Calculated properties

Crystal & Case & Method & Remark & Excess energy over bulk wurtzite (space group P63mc) and isolated H$_{2}$O at 0 K [meV per cation] \\
\hline
substrate-free film of 10 cation layers cut parallel to (11$\bar{2}$0) from a wurtzite-type GaN crystal (P63mc) & H$_{2}$O adsorbed on both faces, 3 per 29 Å² on each & PBEsol on r²SCAN+rVV10 geometries & not checked against measurements & -194.1 \\
substrate-free film of 6 cation layers cut parallel to (10$\bar{1}$0) from a wurtzite-type AlN crystal (P63mc) & (2×1) surface cell of 31 Å², 3 H$_{2}$O adsorbed per side & PBEsol on r²SCAN+rVV10 geometries & not checked against measurements & -251.1 \\